First-principles data

Compound  Space group  Functional  Remark  θD from elastic constants [K]
rhombohedral ordered In₀.₅Ga₀.₅ScO₃  R3  PBEsol  -  549.3
HfWN2  P-6m2  LDA  -  566.3
Ge2SeS  Pm  rVV10  -  255.7
CuNi3  Pm-3m  MACE-MPA-0 (machine-learned potential)  -  450.2
TaPO  P21/c  PBE  -  282.3
monoclinic Ge2 Ir1 Ni3 Si2  Pm  PET-OMat-S (machine-learned potential)  -  379.4
orthorhombic In2 Ni1 Pd1 Zn2 Zr4  Amm2  SevenNet-l3i5 (machine-learned potential)  doubtful: it relaxed to a cell whose proportions differ from the given one's by over 8%  213.0
monoclinic gallium metaphosphate (GaP₃O₉)  Cc  MACE-MPA-0+D3(BJ) (machine-learned potential)  -  559.0
tetragonal Al1 Fe1 Mo1  I4mm  PBEsol  -  544.6
Sc2TaNbO8  Cm  MACE-MPA-0+D3(BJ) (machine-learned potential)  -  455.6
Sn4Cu3Au  P-3m1  PET-MAD-S 1.6 (machine-learned potential)  -  219.1
rhombohedral ordered ZnSn₀.₅Ge₀.₅O₃  R3  MACE-MPA-0 (machine-learned potential)  -  383.4